DFT results

Task: estimate the DD-PBE0 on HSE06 geometries result for a silicon–oxygen divacancy in sinoite (disilicon dinitride oxide) (charge -1, spin 1/2, about C1 symmetry, nucleus: Si with 3 N at 1.63 to 1.78 Å and 1 O at 1.67 Å, 4.45 Å from the atom with the most spin) (remark: the isotropic part lacks core polarization).
Answer: ²⁹Si isotropic hyperfine coupling constant -7.86 MHz and ²⁹Si anisotropic hyperfine parameter b (with A∥ = a + 2b) -1.05 MHz

Task: estimate the r²SCAN on HSE06 geometries result for a Cu atom occupying a Si lattice site in 4H-silicon carbide (4H polytype, charge -1, spin 1, on the hexagonal site of Si, about C3v symmetry, nucleus: Si with 4 C at 1.84 to 1.90 Å, 3.14 Å from the atom with the most spin, mean of 3 alike) (remark: not fully relaxed; the isotropic part lacks core polarization).
Answer: ²⁹Si isotropic hyperfine coupling constant 9.04 MHz and ²⁹Si anisotropic hyperfine parameter b (with A∥ = a + 2b) 0.25 MHz